r2SCAN+rVV10 gives a surface O atom (bonded to Hf, and to Hf of the adsorbate; 0.3 Å below the adsorbate-free surface's top heavy atom) beside the adsorbed product of the step O-H* + O-HfCl3* → (O)2HfCl2* + HCl (earlier: HfCl4 binds at O-H and loses Cl as HCl) on amorphous HfO2 surface at a coverage of 6.7 OH per nm² (adsorbed at an areal density of 0.84/nm²) (remark: one small patch, and a learned potential made the glass; the product may have lower forms) an O-Hf bond distance of 1.96 Å and a distance from surface O to the bonded Hf atom of the adsorbate of 1.94 Å.